The (010) surface of Zr2NiSi2 (C2/m) (5.8 Å film) was studied in DFT-LDA (remark: doubtful: it includes the strain energy of another functional's geometry), where its surface energy σ equals 2.66 J/m2.

Within HSE, the (11$\bar{2}$0) surface plane of Ga$_{2}$Pd$_{4}$LaCa (P$\bar{6}$m2) (4.4 Å thick film) (remark: doubtful: it includes the strain energy of another functional's geometry) is found to have a surface energy σ of 1.01 J/m2.

Within GGA-PBEsol, the (100) surface plane of AuY$_{5}$Se$_{4}$ (I4/m) (13.6 Å thick film) is found to have a surface energy σ of 1.02 J/m2.

Within HSE, the (010) surface plane of RhIrLa$_{2}$Mg$_{4}$ (Amm2) (8.3 Å thick film) (remark: doubtful: it includes the strain energy of another functional's geometry) is found to have a surface energy σ of 0.95 J/m2.

Within PET-OMat-S (machine-learned potential), the (10$\bar{1}$1) surface plane of ZrLi$_{2}$F$_{6}$ (P$\bar{3}$1m) (6.3 Å thick film) is found to have a surface energy σ of 0.29 J/m2.

The (110) surface of IrRhNi2Al4 (P4/mmm) (6.2 Å film) was studied in GGA-PBEsol, where its surface energy σ equals 1.92 J/m2.

The (110) surface plane of cubic Li$_{2}$S (4.0 Å thick film) was studied in SevenNet-0 (machine-learned potential), where its surface energy σ equals 0.41 J/m2.

The (11-20) surface plane of barium nickelate (BaNiO3) (P6_3mc) (5.6 Å thin film) was studied in HSE (remark: doubtful: it includes the strain energy of another functional's geometry), where its surface energy σ equals 0.87 J/m2.

The (110) surface of Ti5CN4 (I4/mmm) (6.3 Å film) was studied in GGA-PBEsol, where its surface energy σ equals 1.56 J/m2.

Within PET-MAD-S 1.6 (machine-learned potential), the (11$\bar{2}$0) surface plane of Ru$_{5}$Mo$_{3}$ (P$\bar{6}$m2) (5.5 Å thick film) is found to have a surface energy σ of 3.08 J/m2.

The (10-10) surface of YAlSi (P-62m) (6.0 Å film) was studied in r2SCAN+SOC, where its surface energy σ equals 1.16 J/m2.

Within HSE, the (001) surface of KTcO3 (P21/m) (19.6 Å film) (remark: doubtful: it includes the strain energy of another functional's geometry) is found to have a surface energy σ of 0.14 J/m2.

Within rev-vdW-DF2, the (110) surface plane of Zn$_{2}$CuRu (Fm$\bar{3}$m) (6.2 Å thick film) (remark: doubtful: it includes the strain energy of another functional's geometry) is found to have a surface energy σ of 1.70 J/m2.

The (100) surface plane of AlGa$_{2}$P$_{3}$ (C2) (11.6 Å thick film) was studied in PET-OMat-S (machine-learned potential), where its surface energy σ equals 0.84 J/m2.

Within r²SCAN, the (001) surface of V3SiC (Pnma) (22.2 Å film) is found to have a surface energy σ of 2.86 J/m2.

The (100) surface plane of Sc$_{2}$BaAs$_{2}$ (I4/mmm) (4.4 Å thick film) was studied in PET-OMat-S (machine-learned potential), where its surface energy σ equals 0.68 J/m2.

The (110) surface plane of PdY$_{2}$Ge (Amm2) (11.5 Å thick film) was studied in GGA-PBEsol, where its surface energy σ equals 1.18 J/m2.

The (311) surface plane of Bi$_{3}$Ba (Pm$\bar{3}$m) (4.6 Å thick film) was studied in r²SCAN, where its surface energy σ equals 0.36 J/m2.

Within PET-OMat-S (machine-learned potential), the (100) surface plane of SnPd$_{2}$Ti (I4/mmm) (8.5 Å thick film) is found to have a surface energy σ of 1.24 J/m2.

Within DFT-LDA, the (100) surface plane of Ga$_{2}$BAs$_{3}$ (I$\bar{4}$m2) (7.5 Å thick film) (remark: doubtful: it includes the strain energy of another functional's geometry) is found to have a surface energy σ of 0.84 J/m2.

The (11$\bar{2}$0) surface plane of Al$_{3}$Cu$_{2}$Ag$_{3}$ (R3m) (5.7 Å thick film) was studied in PET-MAD-S 1.6 (machine-learned potential), where its surface energy σ equals 1.13 J/m2.

Within GAM, the (001) surface plane of LaCaSi$_{2}$ (Cmcm) (6.6 Å thick film) (remark: doubtful: it includes the strain energy of another functional's geometry) is found to have a surface energy σ of 0.88 J/m2.

The (110) surface plane of Co$_{2}$Ti$_{3}$ (P4/mmm) (4.2 Å thick film) was studied in r2SCAN+rVV10 (remark: doubtful: it includes the strain energy of another functional's geometry), where its surface energy σ equals 2.29 J/m2.

Within r²SCAN, the (110) surface of Mg5ZnGa4 (P4/mmm) (7.0 Å film) (remark: doubtful: the cells may differ in a second way, such as a distortion that only some of them made, so their differences needn't come from the stated change) is found to have a surface energy σ of 0.68 J/m2.

The (001) surface of YbAuIn2 (Cmcm) (7.5 Å film) was studied in HSE (remark: doubtful: it includes the strain energy of another functional's geometry), where its surface energy σ equals 0.94 J/m2.

The (010) surface plane of SrCF (C2/m) (4.1 Å thick film) was studied in DFT-LDA, where its surface energy σ equals 0.81 J/m2.

The (110) surface of HC2N3 (Cmc21) (11.6 Å film) was studied in optB86b-vdW (remark: doubtful: it includes the strain energy of another functional's geometry), where its surface energy σ equals 0.63 J/m2.

Within r²SCAN, the (100) surface plane of In$_{5}$PAs$_{4}$ (Imm2) (8.6 Å thick film) is found to have a surface energy σ of 0.59 J/m2.

Within r²SCAN, the (010) surface plane of Al$_{2}$Si$_{2}$O$_{7}$ (C2/m) (12.2 Å thick film) is found to have a surface energy σ of 1.34 J/m2.

The (001) surface of BaSiSe3 (C2/m) (16.0 Å film) was studied in rev-vdW-DF2 (remark: doubtful: it includes the strain energy of another functional's geometry), where its surface energy σ equals 0.25 J/m2.

The (101) surface plane of BiCu$_{3}$Ba$_{2}$O$_{6}$ (P4/mmm) (11.0 Å thick film) was studied in TM (remark: doubtful: it includes the strain energy of another functional's geometry), where its surface energy σ equals 0.91 J/m2.

Within r²SCAN, the (100) surface of NiTi (P21/m) (8.4 Å film) (remark: doubtful: it includes the strain energy of another functional's geometry) is found to have a surface energy σ of 2.29 J/m2.